Compound, Symmetry, System, Functional, Remark, Result
protonolysis reaction IrF6(g) + CH3SH(g) → Ir(CH3S)F5(g) + HF(g), -, -, ωB97M-V on a saddle from the learned potential OrbMol-v2, not checked against measurements; DFT didn't confirm this saddle; strong spin-orbit coupling is left out, "transition-state electronic energy relative to the separated reactants (quartet path, step 1 of 2) -75.2 kJ/mol"
amorphous In-Ga-Zn-O (In:Ga:Zn = 1:4:1), -, "Zn atom (bonded to 5 O; 3.24 Å from the defect) at interstitial H (charge -1; as a hydroxyl; nearest metals Ga at 2.4 Å, Zn at 2.5 Å, Ga at 2.8 Å, In at 2.8 Å and Zn at 3.0 Å)", HSE06 on r²SCAN geometries, "such values missed their lab check; a learned potential made the glass; metals trap two of the electrons, and in HSE06 such forms are almost never as stable as charge +1", ⁶⁷Zn quadrupole coupling constant (C_Q) 27.8 MHz
amorphous In-Ga-Zn-O (In:Ga:Zn = 3:1:1), -, "O atom (bonded to 2 In, 1 Ga and 1 Zn at 1.98 to 2.23 Å), defect-free, melt-quenched sample 7", HSE06 on r²SCAN geometries, such values missed their lab check; a learned potential made the glass, C_Q (e²qQ/h) of ¹⁷O -3.71 MHz
zinc blende boron nitride, -, "Mg on the B site, most stable configuration of each charge state", DFT-r2SCAN, not checked against measurements, "relaxation volume at charge -1, Fermi level at the top of the valence band 10.3 Å^3; Ω_rel for q = -1 with E_F at the conduction-band minimum 9.7 Å^3; formation energy shift per percent of tensile biaxial (001) strain, q = -1, at E_F = E_V -394 meV/%; strain derivative of the defect formation energy under uniaxial tension along [110], charge state -1, Fermi level at the VBM -198 meV/%"
polar orthorhombic hafnia, Pca21, "Sc on the Hf site, charge 0, spin 1/2, about C1 symmetry, nucleus: Hf with 7 O at 2.03 to 2.25 Å, 2.25 Å from the atom with the most spin", PBEsol on HSE06 geometries, "a lower, rearranged state exists; the electron may be partly the host's own; the isotropic part lacks core polarization", isotropic component of the ¹⁷⁷Hf hyperfine tensor -11.4 MHz; ¹⁷⁷Hf anisotropic hyperfine parameter b (A∥ = a + 2b) -0.36 MHz
defect complex of an oxygen vacancy and an added fluorine atom near the a-HfO2/a-SiO2 heterointerface (model 2), -, at a depth of 0.3 Å in amorphous HfO2 from interface 1, HISS, one site in one model; a lower structure may be missing; not checked against measurements, "energy required to remove the F atom to a free atom, with the Fermi level at the VBM of amorphous HfO2 2.04 eV; fluorine binding energy (positive when bound, relative to the free atom) for a midgap Fermi level in amorphous HfO2 5.22 eV"
amorphous gallium zinc oxide (5:1 Ga:Zn) with one O replaced by N, -, "O site, d(Ga–O) = 1.84, 1.88, 1.90 Å in the defect-free cell", HSE06 (relaxed in HSE06), "a learned potential made the glass; not checked against measurements, and a related check on crystals missed; the RPA puts such levels lower in energy; one site in one model", (1+/1-) CTL below the CBM 1.70 eV
PtAl2 (platinum dialuminide), Fm-3m, Li on the Pt site, optB86b-vdW on r²SCAN geometries, not checked against measurements, heat of solution of lithium (references: bulk Li and bulk Pt) 3.38 eV
"hydroxylated MgO(111), with 13.1 bridging OH per nm²", -, "reaction O-H* + O-Mg(EtCp)* → (O)2Mg* + EtCpH (later ligand exchange; following O-H* + Mg(EtCp)2 → O-Mg(EtCp)* + EtCpH; the grafted Mg is bonded to one O and two OH of the surface), simulation cell of area 0.91 nm²", r²SCAN+rVV10, -, zero-point correction to the reaction energy to the separated products 0.01 eV
reaction MoO2I2 + (CH3)3CNH2 → MoO2((CH3)3CNH)I + HI in the gas phase, -, -, transition-state theory with Eckart tunneling on PW6B95-D3(BJ)//ωB97X-D3(BJ), the same calculation in ωB97M-V missed its lab check on rates, log10(k_∞/cm³ molecule⁻¹ s⁻¹) at 100 °C -20.9; log10(k_∞/cm³ molecule⁻¹ s⁻¹) at 200 °C -19.8; log10(k_∞/cm³ molecule⁻¹ s⁻¹) at 300 °C -19.0; log10(k_∞/cm³ molecule⁻¹ s⁻¹) at 400 °C -18.5
GaN(10-10) surface without adsorbates, -, "reaction NH3(g) → NH2* + H* (dissociative adsorption; NH2 goes to the Ga atom and H to the N atom) at two top atoms that face each other across a trough (bare Ga and bare N), surface supercell of 1.32 nm²", r²SCAN+rVV10, -, "ZPE contribution to the surface reaction barrier E_a, referenced to the adsorbed reactant -0.14 eV; ZPE correction to the transition state energy, referenced to the separated reactants -0.02 eV; ZPE(adsorbed state before reaction) − ZPE(separated reactants) 0.12 eV; zero-point energy correction to the reaction energy from the separated reactants to the product 0.06 eV"
monoclinic ZrO2, P21/c, "Ga on Zr's site, net spin 2 μB at charge +1 and 1 μB at charge 0, in a metastable form at charge 0", r²SCAN + one-dimensional multiphonon theory with HSE06 coupling, "the same atoms are lower as another defect; the host also self-traps holes; from an extrapolated curve; such values missed their lab check badly, and real capture can be far faster", "direct non-radiative multiphonon capture cross-section for holes at room temperature, defect initially in charge state 0 1.2e-17 cm²"
monoclinic (P21/c) Hf0.5Zr0.5O2 with Ga on 3.12% of the cation sites and F on 1.56% of the anion sites, -, "stress-free, one quasi-random Zr16Hf15GaO63F cell", DFT-r2SCAN, not checked against measurements, tr(ε_∞)/3 4.66
H loss from SiH3CH3* to form SiH2CH3* and H* on the Si-terminated (111) facet of C54-type TiSi2 already bearing 17.6 Ti adatoms per nm², -, A = 1.36 nm², harmonic transition-state theory on rev-vdW-DF2, this method missed its lab check on clean surfaces' barriers; the program warned about an electronic state; an adsorbed state may be short-lived; it may split as it lands, log10 k_f(200 °C) in s⁻¹ 12.8; log10 k_f(300 °C) in s⁻¹ 12.8; log10 k_f(400 °C) in s⁻¹ 12.9
AlH2(N(CH3)2) adsorbed on Al/Cu-terminated θ-CuAl2(101), -, -, rev-vdW-DF2, -, longest Al-H bond length in the adsorbate 1.73 Å
"bare NiSi(010), in the setting Pnma, whose b is the shortest axis", -, "C atom (bonded to 3 H and N; one of 2 alike) of intact adsorbed SiH3(NMe2), coverage 0.89 per nm²", RPBE ΔSCF on r²SCAN+rVV10 geometries, "not checked against measurements; the thin slab distorts; the surface is metastable, as it has a lower form", "core-level C 1s binding-energy shift (relative to C bonded to 3 H and N in gaseous SiH3(NMe2), after adding the adsorbate-free surface's work function) -0.97 eV"
amorphous In-Ga-Zn oxide (In:Ga:Zn = 1:1:4), -, "O atom (bonded to 1 In, 1 Ga and 2 Zn; to 1 In, 1 Ga and 1 Zn without the defect; 2.76 Å from the defect) at an O vacancy holding two H (charge 0; as two H on metals; the missing O was bonded to 1 In, 1 Ga and 2 Zn; nearest metals Ga at 1.8 Å, Zn at 2.1 Å, In at 2.4 Å, Zn at 2.6 Å and Ga at 3.3 Å)", DFT-r2SCAN, not checked against measurements; a learned potential made the glass; with the core hole its sign may differ, O 1s BE shift (initial state only) vs. mean O BE of the defect-free film -0.21 eV; initial-state ΔBE(O 1s) vs. the same atom without the defect -0.08 eV
rock-salt PbSe, Fm-3m, interstitial Ta, DD-RSH-CAM, this charge state isn't settled, distance between Ta and its nearest neighbor Se in the +5 charge state 2.44 Å; distance between Ta and its nearest neighbor Se in the +4 charge state 2.45 Å
NbSi2, P6222, "Li on Si's site, rich limits set by the pure elements or spontaneous vacancies, ignoring other compounds", DFT-r2SCAN, not checked against measurements, "defect formation energy of dissolved Li, Nb-rich chemical potentials, bulk Li reference 0.36 eV; defect formation energy of dissolved Li, Si-rich chemical potentials, bulk Li reference 1.17 eV"
CaO (quicklime), Fm-3m, "under uniaxial tension along [100], all other stress components relaxed", HSE06 on r²SCAN geometries, the same calculation in r2SCAN missed its lab check; in r2SCAN an instability sets in before the peak, ideal tensile strength (ITS) estimate at the critical strain from r2SCAN 11.9 GPa
CH3O adsorbed on Rh(111) precovered with 1.3 hfac per nm², -, "1.57 nm² cell, hfac: hexafluoroacetylacetonate", RPBE//rev-vdW-DF2, the same calculation in rev-vdW-DF2 missed its lab check on clean surfaces; the clean surface's cell may differ in width, "E_ads − E_ads(clean surface), positive if weaker -0.11 eV"
complex of hydrogen with silicon-site boron close to where Si3N4 meets (001)-oriented Si, -, "in the silicon, 3.8 Å away from interface 1", HISS, one site in one model; not checked against measurements, "hydrogen binding energy referenced to the free atom for a Fermi level at the silicon valence band edge (positive when bound) 3.13 eV; dissociation energy to release a free H atom with the Fermi level at midgap of Si (positive if bound) 2.43 eV; H detachment energy to a free atom (electron chemical potential at the Si conduction band bottom, positive if bound) 1.73 eV"
loss of H⁺ from [ScF2(H2O)4]⁺ to give [ScF2(OH)(H2O)3] in water, -, -, ωB97M-V/SMD//B3LYP-D4 with 12 explicit outer waters, this method missed its lab check; the method's mean absolute error on like measurements is 1.6 log units, acid dissociation constant (pKa) at 25 °C 11.0; standard Gibbs energy of reaction (Δ_rG°) at 25 °C 62.8 kJ mol⁻¹
TaAs (tantalum arsenide), I41md, "free-standing [100] NW (diameter 1.86 nm), periodic Ta27As27 cell of 54 atoms, current parallel to the wire, at 300 K", PBEsol on rescaled r²SCAN geometries, not checked against measurements; partly reconstructed from the ideal cut, conductance in the ballistic limit 7.02 G₀; ballistic conductance per unit cross-sectional area 0.202 ×10¹⁵ S/m²; (G_bal/A)/(G_bal/A)_bulk 4.99; conductivity relative to bulk at the same constant relaxation time 1.79; majority-spin ballistic conductance fraction G_maj/(G_maj + G_min) 45 %
dissociation of adsorbed N2O into adsorbed NO and N on PF3-precovered Ru(0001) (2.9 PF3 per nm²), -, A = 1.02 nm², rev-vdW-DF2, this method missed its lab check on clean surfaces' barriers, "transition-state energy relative to the adsorbed reactant 0.10 eV; reverse barrier height, E_b,rev, from products at infinite separation on the surface 2.23 eV; transition-state level on the energy profile, with the gas-phase reactant as zero -1.08 eV; E_TS(covered) − E_TS(clean), both relative to the gas phase 0.09 eV"
amorphous SiO2 with 4.1 OH per nm², -, "reaction O-H* + O-P(NMe2)2* → (O)2P(NMe2)* + HNMe2 (later ligand exchange; following O-H* + P(NMe2)3 → O-P(NMe2)2* + HNMe2; the grafted P is bonded to one O of the surface), 1.45 nm² cell", HSE06-D3(BJ)//r²SCAN+rVV10 with a ωB97M-V cluster correction, not checked against measurements; one patch of a glass that a learned potential made, "reaction energy to the separated products 0.42 eV; reaction energy to the bound products, pre-desorption -0.45 eV; energy of desorption of the volatile reaction product 0.88 eV"
non-crystalline Al2O3 on (001)-oriented In2O3 in the bixbyite structure, -, Al atom (bonded to 1 F at 1.73 Å and 4 O at 1.80 to 1.96 Å; bonded to the added F; 1.7 Å into the amorphous Al2O3 from the interface) at an O vacancy with added F (charge +1; 1.4 Å into the amorphous Al2O3 from the interface) in a stack, HSE06 ΔSCF, atoms' shifts narrowly missed their lab check; one small model of the interface; the frozen core made Al's shifts 12% off in test molecules, Al 2p core-level shift with respect to the mean binding energy in the interior of a-Al2O3 without the defect 0.43 eV
antipolar orthorhombic (Pbca) Hf0.5Zr0.5O2 with La on 3.12% of the cation sites and F on 1.56% of the anion sites, -, "stress-free, one quasi-random Zr16Hf15LaO63F cell", DFT-r2SCAN, not checked against measurements, total energy relative to the ferroelectric orthorhombic phase (Pca21) -11.8 meV per formula unit
pristine Mo(110) slab, -, "band of the umbrella of CH3 bonded to Ga and Mo (one mode per cell) at the reacting site after the step GaMe3 → GaMe2* + Me*, simulation cell of 1.1 nm²", DFT-PBEsol, such values missed their lab check in r2SCAN+rVV10; the product may have lower forms, harmonic frequency 1159 cm-1
isolated Ag adatom on Cu(110), -, -, transition-state theory on r²SCAN+rVV10, this method missed its lab check on barriers, "rate constant k_hop(25 °C) per path, second easiest direction 4e-06 s⁻¹; rate constant k_hop(100 °C) per path, second easiest direction 0.015 s⁻¹; rate constant k_hop(250 °C) per path, second easiest direction 190 s⁻¹; rate constant k_hop(400 °C) per path, second easiest direction 34000 s⁻¹"
GaAs (gallium arsenide), F-43m, "Ga-site Au at the As core of the vacancy-type Frank partial dislocation, b = 1/3⟨111⟩, line direction ⟨110⟩, stacking fault on (111), lowest-energy core structure found, one defect per 16.0 Å of dislocation line", HSE06 on r²SCAN geometries, "the same calculation in r2SCAN missed its lab check in Si; the clean core has a lower form, which was corrected for; the core shifts or is rebuilt, so it depends on the defects' spacing", "E_b to the dislocation (E_b > 0 attractive), E_F at midgap, q_core = 0, q_bulk = -1 2.01 eV; binding energy to the dislocation in charge state +1 (positive = attractive) 2.56 eV; binding energy to the dislocation in charge state 0 (positive = attractive) 2.33 eV; binding energy to the dislocation in charge state -2 (positive = attractive) 1.10 eV"
HfZrO4 (HZO), Pc, "N on the O site complexed with Ta on the Hf site, polar orthorhombic phase, Hf and Zr in alternate (001) planes, charge +1, spin 1/2, on the O site with 2 Hf and 1 Zr at a mean 2.11 Å, about C1 symmetry, nucleus: O with 2 Hf at 2.03 to 2.16 Å and 1 Zr at 2.15 Å, 2.68 Å from the atom with the most spin", r²SCAN on HSE06 geometries, this charge is never the stable one, ¹⁷O quadrupole coupling constant 1.64 MHz; Voronoi spin population of the atom 0.042 electrons